DFT results

| formula | space group | case | functional | remark | result |
|---|---|---|---|---|---|
| w-AlP with a 180° domain wall on (314̄0) | - | stepped IDB* (a kink each 3½ cells), propagating through movement of those kinks, under +3% c-plane biaxial strain | r2SCAN+rVV10 | not checked against measurements | DW energy 190.7 mJ/m²; Peierls barrier of the domain wall per unit area 104.4 mJ/m²; field for barrierless sideways motion of the domain wall as a whole at T = 0 K 26 MV/cm; change in polarization across the domain wall 173.4 μC/cm² |
| YAG (Y₃Al₅O₁₂) | - | sodium interstitial | DD-RSH-CAM | this charge state isn't settled | d_NN(Na–O) at q = -1 2.11 Å |
| α-cristobalite SiO2(101) with 4.9 single silanols per nm² | - | reaction O-SiPh(OMe)2* + H2O → O-Si(OH)(OMe)2* + C6H6 (co-reactant's ligand exchange; following O-H* + SiPh(OMe)3 → O-SiPh(OMe)2* + MeOH; the grafted Si is bonded to one O of the surface), 1.63 nm² cell | ωB97M-V//r2SCAN+rVV10 with a CCSD(T) cluster correction | r2SCAN+rVV10 missed its lab check on barriers | activation energy from the adsorbed state 2.42 eV; apparent activation energy (TS relative to the separated reactants) 1.71 eV; reverse barrier from the adsorbed products 2.91 eV |
| the reaction RuO(acac)* → Ru(acac)* + O* on Ru(10-11) | - | acac: acetylacetonate | r2SCAN+rVV10//rev-vdW-DF2 | the same calculation in rev-vdW-DF2 missed its lab check | barrier height from the adsorbed reactant to the transition state 0.42 eV |
| gas-phase dissociation SnCl3(NEt2)⁺ → SnCl2(NEt2)⁺ (as loosely held pieces) + Cl | - | - | ωB97M-V//ωB97X-D3(BJ) | not checked against measurements; the ion is at best metastable | reaction energy for dissociation at 0 K 1.21 eV |
| interstitial N₂ molecule in a-InZnO with In:Zn = 1:1 | - | at a site beside a void where it rests at charge 0 as an N2 molecule, with N bonded to Zn at 2.36 Å, and N bonded to Zn at 2.37 Å, Fermi level at the conduction band minimum, against N2 gas | DFT-HSE06 | a learned potential made the glass; not checked against measurements; without dispersion; one site in one model | defect formation energy E^f[X^q] for q = 0 2.21 eV |
| Ta₄N₃ | I4/mmm, No. 139 | Cuᵢ migration, alloy with an ordered atomic arrangement | PBEsol on r2SCAN geometries | not checked against measurements; a lower path may be missing | migration barrier within the (001) plane 4.46 eV; upper bound on the 3D migration barrier 4.77 eV; solution energy at the highest saddle point, relative to bulk Cu 7.65 eV |
| initially bare InP(110), after adsorbing 12.2 F per nm² | - | removal of one surface atom as InF3(g), 1.47 nm² cell | rev-vdW-DF2//r2SCAN+rVV10 | not checked against measurements; a rebuilt layer, which a real surface needn't reach; an upper bound | lowest removal energy found among the sites, with any ligands supplied by the surface 4.23 eV |
| rutile MgF₂ | - | tungsten dopant on a magnesium site | DD-RSH-CAM | spin-orbit coupling matters here, and is left out; less sure for a partly filled d or f shell; the host's gap may be too wide | E(2+/+) - E_VBM 6.65 eV; E_CBM - E(2+/+) 7.56 eV; E(+/0) - E_VBM 11.16 eV; E_CBM - E(+/0) 3.04 eV; E(0/2−) - E_VBM 12.77 eV; E_CBM - E(0/2−) 1.43 eV |
| amorphous 1:1:4 indium-gallium-zinc oxide | - | O atom (neighbours Ga at 1.86 Å (which has 4 O), Zn at 1.93 Å (4 O), In at 2.28 Å (5 O), In at 2.63 Å (4 O); 2.73 Å from the defect) at an O vacancy (charge 0; the missing O was bonded to 2 In and 2 Zn; nearest metals In at 1.8 Å, In at 2.2 Å, Zn at 2.4 Å, Zn at 3.0 Å and Zn at 3.4 Å), 1 eV line broadening, absolute energy scale set by the measured peak of ZnO | r2SCAN with a full core hole | not checked against measurements; a learned potential made the glass; it may ionize in a larger cell | O K-edge XANES peak height (absolute cross section, peak 1 of 2) 1.16 Mb; σ_peak (O K-edge, 2nd of 2 peaks) 0.37 Mb |
| amorphous 1:3:2 indium-gallium-zinc oxide | - | O atom (bonded to 3 Zn; to 1 Ga and 2 Zn without the defect; 2.70 Å from the defect) at an O vacancy (charge +2; the missing O was bonded to 1 In, 1 Ga and 1 Zn; nearest metals In at 2.2 Å, Ga at 2.5 Å, Zn at 2.7 Å, Zn at 3.0 Å and Ga at 3.8 Å) | LAK on r2SCAN geometries | such values missed their lab check; a learned potential made the glass; includes a lasting rearrangement of the glass | ¹⁷O quadrupolar coupling constant C_Q 5.30 MHz |
| the reaction CCCC* → CCC* + C* on Ir(211) | - | - | optB88-vdW//rev-vdW-DF2 | the same calculation in rev-vdW-DF2 missed its lab check | barrier height from the adsorbed reactant to the transition state 1.13 eV |
| peroxide defect (q = +2) formed by hole self-trapping in amorphous Ga-Zn oxide with Ga:Zn = 1:2 | - | on atoms at most a few Å from an O site at the VB maximum, starting Zn–O bond distances 1.81/1.89/1.89 Å | DFT-HSE06 | a learned potential made the glass; not checked against measurements, and a related check on crystals missed; a single hole may be bound too weakly; one site in one model; includes a lasting rearrangement of the glass; a lower form of another sort isn't counted | effective two-electron correlation energy (U_eff) -0.99 eV |
| monoclinic ZrO2(001) on amorphous SiO2 | - | O atom (bonded to 2 Si at 1.61 Å with an angle of 155°; 6.7 Å into the amorphous SiO2 from the interface) in a stack | r2SCAN ΔSCF on HSE06 geometries | atoms' shifts narrowly missed their lab check; one small model of the interface; includes this model's interface dipole | ΔE_B(O 1s) relative to the average inside monoclinic ZrO₂ 2.09 eV |
| N-covered Mo(110) at a coverage of 7.2 N atoms/nm², starting from the clean surface | - | reaction N(g) → N(surface), surface unit cell of 0.84 nm² | RPBE//r2SCAN+rVV10 | r2SCAN+rVV10 missed its lab check | mean ΔE_rxn from zero up to this coverage -6.37 eV |
| reaction Rh(EtCp)(cod)(g) + 15/2 N2H4(g) → Rh(s) + 15 HCN(g) + 18 H2(g) | - | cod: 1,5-cyclooctadiene | rev-vdW-DF2 | this method missed its lab check, putting depositions too far uphill | electronic energy change of the reaction, ΔE 18.93 eV; reaction free energy at 200 °C with each gas at 1 bar -2.66 eV; reaction free energy at 300 °C with each gas at 1 bar -6.14 eV; reaction free energy at 400 °C with each gas at 1 bar -9.66 eV |
| single Ir adatom on clean Ge(100)-p(2×2) with buckled dimers | - | - | HSE06+D3(BJ)//r2SCAN+rVV10 | the same calculation in r2SCAN+rVV10 missed its lab check on metal adatoms; the adatom is metastable, as it's lower once it enters or rearranges the surface | adatom binding energy relative to the free atom (negative = bound) -5.222 eV |
| a regular Si-O bond near the interface of amorphous SiO2 on amorphous InGaZnO4 (model 2) | - | 2.1 Å into the amorphous SiO2 from interface 1, total charge 0, reaction: Si-O + HF → Si-F + H-O | HISS | one path at one site in one model; may include a change elsewhere in the stack; not checked against measurements | forward activation energy 1.98 eV; reverse barrier 0.83 eV; ΔE_rxn 1.14 eV |
| polar orthorhombic (Pca21) ZrO₂ with Gd on 6.25% of the cation sites and compensating vacancies on 1.56% of the O sites | - | (111)-oriented film, ε = +2% (biaxial), one Zr₃₀Gd₂O₆₃ special quasirandom structure, monodomain, x1 along the long cell axis, x3 along P referenced to fluorite | DFT-PBEsol | not checked against measurements | stiffness coefficient C11 284 GPa; stiffness coefficient C22 351 GPa; stiffness coefficient C33 355 GPa; stiffness coefficient C23 116 GPa; stiffness coefficient C13 85 GPa; stiffness coefficient C12 110 GPa |
| the aqueous reaction H2O + GeH2(OH)(SiH3) → H2 + GeH(OH)2(SiH3) | - | undissociated molecules at 1 mol/L in pure water, no explicit solvent | LC-ωPBE-D3(BJ)/SMD//B3LYP-D4 | checked against only a few measurements | reaction free energy at 25 °C -13.7 kJ mol⁻¹ |
| hydroxylated anatase TiO2(001), with 4.7 terminal OH per nm² | - | reaction O-H* + Hf(NMe2)4 → O-Hf(NMe2)3* + HNMe2 (first ligand exchange), 1.28 nm² cell | r2SCAN+rVV10 | - | zero-point correction to ΔE_rxn, from the separated reactants to the separated products 0.02 eV |
| α-Ga₂O₃ | - | zinc dopant on a gallium site, q = -1, defect density 1×10²⁰ cm⁻³, without phonon-carrier scattering | HSE06 (partly with r2SCAN force constants) + T-matrix and Boltzmann transport | the same calculation in r2SCAN missed its lab check on dopants that give free carriers; the defect's scattering is probably a little low | average phonon-defect scattering rate at 1.5 THz due to force-constant changes only 0.15 ns⁻¹; average phonon-defect scattering rate at 2 THz due to force-constant changes only 0.53 ns⁻¹; average phonon-defect scattering rate at 3 THz due to force-constant changes only 5.8 ns⁻¹; average phonon-defect scattering rate at 4 THz due to force-constant changes only 27 ns⁻¹; average phonon-defect scattering rate at 6 THz due to force-constant changes only 31 ns⁻¹; average phonon-defect scattering rate at 8 THz due to force-constant changes only 60 ns⁻¹ |
| interstitial hydrogen near the interface between SiO₂ and Si(111) | - | 9.0 Å into the Si from interface 2, bonded to 2 Si at charge +1, bonded to 1 Si at charge -1 | DFT-HSE06 | one site in one model | net spin moment of the cell at charge 0 1 μ_B; shortest bond length of the H atom, to Si, charge state 0 1.609 Å; IAO atomic charge of H for the defect in charge state 0 -0.11 e; maximum Hirshfeld spin moment on a single atom (Si), charge state 0 0.20 μ_B |
| bare W(110) surface | - | surface W atom (bonded to 10 W, and to C and Ru of the adsorbate; 0.1 Å above the adsorbate-free surface's top heavy atom) beside the adsorbed product of the step Ru(dmbd)(CO)3 → Ru(dmbd)(CO)2* + CO* (dmbd = 2,3-dimethylbutadiene), coverage 0.88 × 10¹⁴ cm⁻² | RPBE ΔSCF on r2SCAN+rVV10 geometries | its lab check passed, but had no case like this; the product may have lower forms | W 4f7/2 XPS peak position on a Fermi-referenced binding-energy scale calibrated with one measured line 31.25 eV; XPS chemical shift of W 4f7/2 from the substrate component -0.14 eV |